Simulation summary

Formula; Symmetry; System; Theory; Calculated VBM–CBM gap [eV]; experiment
monoclinic ZrHfSeO₅; Pm; under uniaxial strain of -1.5% in the [010] direction, other dimensions fixed; vdW-DF-C09; 0.82; -
rhombohedral Hg₂Sn₂SeTe₃; R3̄m; -; hybrid DFT (HSE06); 0.00; -
trigonal PbBeNa₂P₂; P3m1; -; B1WC; 1.05; -
tetragonal Ga₂CuIr₂FeTi₂; P4̄m2; -; DFT (r2SCAN); 0.00; -
monoclinic Ag₂PbGeS₃Se; P2₁; -; hybrid DFT (HSE06); 1.84; -
Pd4Cu3Sn; I4/mmm; -; DFT (PBEsol); 0.00; -
monoclinic Ge₂S₂SeTe; Pm; (100)-plane biaxial strain: +1.5%; HSE06+D3(BJ); 0.00; -
monoclinic VAg₂PO₆; C2/m; (100)-plane biaxial strain: -1%; HLE17; 1.96; -
rock-salt BaO; Fm-3m; -; AM05; 2.03; band gap 4.0 eV (rocksalt)
VWZn; P3m1; -; hybrid DFT (HSE06); 0.00; -
monoclinic Sn₃Ca₂O₈; C2/m; -; RS-DDH; 5.17; -
chalcopyrite AgInSe2; I-42d; -; B1WC; 0.85; band gap 1.2 eV